First-principles data

| compound | space group | method | result |
|---|---|---|---|
| rhombohedral CaNi₃ | R3̄m, No. 166 | DFT-r2SCAN | resistivity times mean free path along worst axis 19.5 ×10⁻¹⁶ Ω m²; spin polarisation of current 14 % |
| tetragonal NaBiCr₂O₈ | I4̄m2, No. 119 | r²SCAN shifted to the HSE06 gap | refractive index at long wavelengths 2.23; electronic permittivity 4.95; refractive index at 589 nm 2.34; birefringence at long wavelengths 0.213; birefringence at 589 nm 0.253; Abbe number 14 |
| tetragonal Mn₂Pt₉Ga | P4/mmm, No. 123 | DFT-r2SCAN | electrons per atom (filled shells, Ga 4p) 2.2; band centre from the Fermi level (filled shells, Ga 4p) -5.02 eV |
| monoclinic Sr₅Cr₂N₆ | C2/c, No. 15 | DFT-r2SCAN | mean Bader charge (Sr) 1.43 e; mean Bader charge (Cr) 1.49 e; mean Bader charge (N) -1.69 e |
| orthorhombic SrMnB₂O₅ | Pbca, No. 61 | r²SCAN+U | calculated band gap 4.21 eV |
| monoclinic LiSi₂BO₆ | P2₁, No. 4 | DFT-r2SCAN | mean Bader basin volume (Li) 3.4 Å³; mean Bader basin volume (Si) 2.7 Å³; mean Bader basin volume (B) 1.1 Å³; mean Bader basin volume (O) 16.6 Å³ |
| rhombohedral ordered Sr₁.₅Ca₀.₅Au₃Sn₂ | R3̄m, No. 166 | DFT-r2SCAN | colour CIELAB (L*) 80; colour CIELAB (a*) 1; colour CIELAB (b*) 0.00; colour CIELAB (C*) 1 |
| monoclinic Sc₂Ti₄Ge₃C₃ | C2/c, No. 15 | DFT-r2SCAN | formation energy -0.86 eV per atom |